Calculated properties

Ni2CoSn (F-43m)
functional: SevenNet-0 (machine-learned potential)
volume: 13 Å³/atom